DFT results

bare Mo(110), band of the skeletal bend at CH bonded to two C and two Mo (the lower in wavenumber of 2 such; 2 modes per cell) at the reacting site before the step C5H5* + H* → CpH (earlier: CpH dissociates at a bond to H), 1.1 nm² cell
functional: r2SCAN+rVV10
remark: such values missed their lab check in r2SCAN+rVV10
harmonic wavenumber of the band's lowest mode: 562 cm-1
harmonic wavenumber of the band's highest mode: 569 cm-1

(101)-oriented alpha-cristobalite SiO₂ with 4.9 Q3 Si-OH surface sites per nm², band of the antisymmetric deformation of CH3 bonded to Si (6 modes per cell) at the reacting site after the step Hf-O-H* + SiMe3(NMe2) → Hf-O-SiMe3* + HNMe2 (earlier: HfCl4 binds at O-H and loses Cl as HCl, then H2O replaces the grafted group's Cl with OH, releasing HCl (three times)), 1.6 nm² cell
functional: r2SCAN+rVV10
remark: such values missed their lab check in r2SCAN+rVV10; the product may have lower forms
harmonic wavenumber of the band's lowest mode: 1433 cm-1
harmonic wavenumber of the band's highest mode: 1457 cm-1

β-Si3N4(0001) with 6.0 NH2 and 6.0 NH per nm², band of the Si-N stretch of NH2 bonded to Si (mixed with the motion of the slab's own bonds; 9 modes per cell), 1.5 nm² cell
functional: r2SCAN+rVV10
remark: such values missed their lab check in r2SCAN+rVV10
harmonic wavenumber of the band's lowest mode: 820 cm-1
harmonic wavenumber of the band's highest mode: 852 cm-1
harmonic wavenumber (as seen by a field normal to the surface): 852 cm-1
harmonic wavenumber (as seen by a field parallel to the surface): 820 cm-1

clean Ru(0001) surface, band of the rock of CH3 bonded to N (mixed with the antisymmetric deformation of CH3 bonded to N; the highest in wavenumber of 3 such; 4 modes per cell) at the reacting site after the step Ti(NMe2)4 → Ti(NMe2)3* + NMe2*, 1.0 nm² cell
functional: r2SCAN+rVV10
remark: such values missed their lab check in r2SCAN+rVV10; the product may have lower forms
harmonic wavenumber of the band's lowest mode: 1202 cm-1
harmonic wavenumber of the band's highest mode: 1265 cm-1